Simulation summary

Task: estimate the HSE result for CsF6Rb2Sc (I4/m, tetragonal) (+2.4% equibiaxial strain in (110), other strain components zero).
Answer: computed Eg 7.86 eV